Q: What does DFT-PBEsol give for YGeTaO6 (P-31c)?
A: The formation energy is -2.76 eV per atom.

Task: estimate the optB88-vdW result for tetragonal Co2 Fe3 Mn3 Ni2 (P4mm, No. 99) (remark: doubtful).
Answer: net magnetic moment μ 0.79 μB/atom

Task: estimate the hybrid DFT (HSE06) result for monoclinic Al1 Cu1 Mg1 Te3 (Cm, No. 8).
Answer: bulk modulus 46 GPa

Q: What does rev-vdW-DF2 give for massicot (lead(II) oxide)?
A: The Voigt–Reuss–Hill shear modulus is 10.23 GPa, the Hill-averaged Young's modulus is 27.06 GPa and the Poisson's ratio ν$_{H}$ in the Hill approximation is 0.322.

Q: What does DFT (r2SCAN) give for PtAg3Au3In5 (P3m1)?
A: The N(E) within ~0.4 eV of E$_{F}$ is 0.380 states/eV per atom.

Q: What does DFT (r2SCAN) give for cubic Ru13 Sn3 (Pm$\bar{3}$m, No. 221) (at the lattice parameters of Fe$_{13}$Sn$_{3}$)?
A: The net magnetic moment μ is 0.82 μB/atom.

Task: estimate the DFT-PBEsol result for orthorhombic Au3 Ir3 Mo2 (Pmmn, No. 59).
Answer: N(E) within ~0.4 eV of E$_{F}$ 0.816 states/eV per atom

Task: estimate the DFT-PBEsol result for rhombohedral Ga1 Ge2 Ni1 O6 (R3, No. 146).
Answer: net magnetic moment μ 0.15 μB/atom

Task: estimate the r2SCAN-L result for cubic Li1 Nb1 Ru2 (Fm$\bar{3}$m, No. 225) (at the lattice parameters of NbRu$_{2}$Zn).
Answer: N(E) within ~0.2 eV of E$_{F}$ 0.883 states/eV per atom and ⟨v$_{F}$⟩ 3.650 10⁵ m/s

Q: What does HSE06+D3(BJ) give for C14H9I (Pnma)?
A: The calculated energy gap is 3.41 eV.

Task: estimate the rev-vdW-DF2 result for tetragonal Ag5 Sc4 Zr1 (P4/mmm, No. 123) (remark: doubtful: it includes the strain energy of another functional's geometry).
Answer: formation energy -0.24 eV per atom

Task: estimate the DFT (LDA) result for tetragonal Co1 Ge2 V1 (P4/nmm, No. 129).
Answer: calculated energy gap 0.00 eV